Simulation summary

formula  space group  case  functional  N(E) within ~0.4 eV of EF [states/eV per atom]
TiMo  Pmma  2 + 2 superlattice  r2SCAN  1.242
PdPtZr3Hf3  #146  1 + 1 superlattice  r2SCAN-L  1.097